| Compound | Symmetry | System | Functional | Remark | Work function change relative to the clean surface [eV] |
|---|---|---|---|---|---|
| copper | Fm-3m | adsorbed S* on the (111) facet, unreconstructed, with the B step (close-packed, with a triangular microfacet), on the vicinal (332) surface with terraces 11.7 Å wide, one S per 7.6 Å of step, with S at the step, bonded to 2 Cu of the step's edge, 1 Cu of the step's foot and 2 Cu of the terrace | DFT-PBEsol | converged only to about 0.04 eV | 0.13 |
| ruthenium | P63/mmc | adsorbed H* on the (0001) facet, unreconstructed, with the B step (close-packed, with a triangular microfacet), on the vicinal (01-19) surface with terraces 10.5 Å wide on average, between A and B steps in turn, one H per 8.1 Å of step, with H in the terrace's middle, in an hcp hollow, bonded to 3 Ru of the terrace | DFT-PBEsol | converged only to about 0.04 eV | -0.04 |
| molybdenum | Im-3m | solute element Al at the (110)-oriented free surface, unreconstructed, with the step along [1-11], on the vicinal (5 4 -1) surface with terraces 11.5 Å wide, one Al per 8.1 Å of step, with Al in place of a step-edge Mo atom | DFT-PBEsol | converged only to about 0.04 eV | 0.00 |
| platinum | Fm-3m | adsorbed S* on the (111) facet, unreconstructed, with the A step (close-packed, with a square microfacet), on the vicinal (557) surface with terraces 13.6 Å wide, one S per 8.3 Å of step, with S in the terrace's middle, in an fcc hollow, bonded to 3 Pt of the terrace | DFT-PBEsol | converged only to about 0.04 eV | -0.16 |